Computed values

r²SCAN predicts that Chevrel-phase Mo3Te4 (evaluated at temperature T = 300 K) has a frequency at which the normalised accumulated lattice thermal conductivity for 100 nm crystallites reaches 50% of 31 cm-1 and a frequency at which the normalised accumulated lattice thermal conductivity for 100 nm crystallites reaches 90% of 58 cm-1.